{"compound": "2H-molybdenum disulphide", "system": "pair made of a Ti-on-Mo substitution and a H interstitial defect, 2H polytype, at the measured lattice, charge -1, Cs symmetry, local vibrational mode: the 3rd highest of 3, a bend or wag of H across its bond to S", "method": "r2SCAN meta-GGA", "remark": "the structure may be metastable in r2SCAN", "fraction of the mode's kinetic energy localized on the defect's H atom": 0.83, "normalized kinetic energy distribution (KED) weight in the mode for a neighboring S atom 1.35 Å away from the defect's H": 0.13, "angle of the mode eigenvector to the crystallographic c axis at the defect's hydrogen atom [°]": 90}
{"compound": "reaction 1/2 [ScBr3]2(g) + 5/2 SiH3CH3(g) → ScSi(s) + 3/2 SiBr2(g) + 5/2 H2(g) + 5/2 CH4(g)", "method": "ωB97M(2) with measured sublimation enthalpies and rev-vdW-DF2's formation energy of the solid", "remark": "the same calculation in ωB97M-V missed its lab check", "ΔHr at 298 K [eV]": 2.82}
{"compound": "reaction NiCp(NO)* → Ni(cyclo[CCHCHCHCH])(NO)* + H* on Al/Ni-terminated NiAl(110) precovered with 12.8 Al per nm²", "system": "0.94 nm² cell", "method": "r2SCAN+rVV10//rev-vdW-DF2", "remark": "the same calculation in rev-vdW-DF2 missed its lab check on clean surfaces' barriers; the surface itself rearranges; the barrier may be too low, as DFT didn't follow the whole path; it binds differently on the clean surface", "difference in gas-referenced transition-state energy between the covered and clean surfaces (covered − clean) [eV]": -0.85}
{"compound": "OH-terminated α-cristobalite SiO2(101) with 4.9 single Si-OH groups per nm²", "system": "loss peak (mostly the O-H stretch of weakly hydrogen-bonded OH bonded to Si; the lower in wavenumber of 2 such) in the infrared difference spectrum (after less before, reacting groups only, field normal to the surface, 20 cm-1 line width) of the step O-H* + Hf(MeCp)2Me(OMe) → O-Hf(MeCp)2Me* + MeOH, 1.6 nm² cell", "method": "r2SCAN+rVV10", "remark": "not checked against measurements; the product may have lower forms", "IR band strength lost per cell, taken as that of one line with the same peak amplitude [km/mol]": 17}
{"compound": "Si_Hf point defect close to the interface of amorphous HfO2 on amorphous InGaZn4O7", "system": "2.5 Å into the amorphous HfO2 from interface 1, at a site bonded to 7 O", "method": "HISS", "remark": "one site in one model; includes a wider rearrangement of the stack; involves a charge at which the stack's own anions bond to each other; not converged with the cell's size; the same calculation in HSE06 missed its lab check", "ε(+2/0) − E_VBM, a-InGaZn4O7 [eV]": 2.12}
{"compound": "gas-phase conversion of GeCl(OCH3)3 to Ge(OCH3)4 via protonolysis by CH3OH with release of HCl", "method": "ωB97X-D3(BJ)", "S(products) − S(reactants) at 298 K and 1 bar [J/(mol K)]": -18.0, "ZPE correction to ΔH_rxn [kJ/mol]": -10.4}
{"compound": "the reaction CH3CH2I* → CH2CH2I* + H* on Mo(110) precovered with 5.3 I per nm²", "system": "1.12 nm² cell", "method": "RPBE//rev-vdW-DF2", "remark": "not checked against measurements; the layer rearranges into a higher form than its reference, and a lower one may exist", "ΔEr (each adsorbed species calculated separately) [eV]": 0.64}
{"compound": "coherent epitaxial film of Al0.25Ga0.75N on the (0001) surface of GaN", "system": "Al atom (bonded to 3 N at 1.81 Å; 2.4 Å from the defect's centre; 3.4 Å into the Al0.25Ga0.75N from the interface at the N face (000-1) of GaN) at an N vacancy (charge +3; 4.1 Å into the Al0.25Ga0.75N from the interface at the N face (000-1) of GaN) in a stack", "method": "HSE06 hybrid DFT", "remark": "one small model of the interface; the alloy is an ordered stand-in", "aluminum partial atomic charge (IAO scheme, ground state) [e]": 1.12}